Computed values

non-crystalline InGaZnO4, O atom (bonded to 2 In, 1 Ga and 1 Zn; 2.65 Å from the defect) at interstitial H (charge +1; as a hydroxyl; nearest metals Zn at 2.5 Å, Zn at 2.5 Å, In at 2.6 Å, In at 2.8 Å and In at 3.1 Å) / r²SCAN (remark: such values missed their lab check; a learned potential made the glass; includes a lasting rearrangement of the glass) / ¹⁷O C_Q -3.35 MHz / asymmetry η_Q of the quadrupole coupling tensor 0.23
α-cristobalite SiO2(101) with 4.9 single silanols per nm², Ru atom (in C7H9Ru; bonded to 5 C, and to 2 O of the surface) of the adsorbed product of the step O-H* + Ru(EtCp)(dmpd) → O-Ru(EtCp)* + Hdmpd (dmpd = 2,4-dimethylpentadienyl), coverage 0.61 per nm² / r2SCAN ΔSCF on r2SCAN+rVV10 geometries (remark: its lab check passed, but had no case like this; its calibration, in a metal, may not carry over; the product may have lower forms; less sure for a transition metal in a compound) / Ru 3d5/2 XPS binding energy referred to the vacuum level of the surface before adsorption and calibrated to a single measured peak 286.21 eV